{"compound": "CaMnF₄", "space_group": "P4/nbm", "method": "r²SCAN+U shifted to the HSE06 gap", "onset of direct absorption at 1 per μm [eV]": 7.33, "calculated onset above band gap [eV]": 1.21, "onset of direct absorption at 10 per μm [eV]": 8.77, "direct absorption at 589 nm [per μm]": 0.00, "efficiency of an ideal solar cell 0.5 μm thick by direct absorption [%]": 0.0}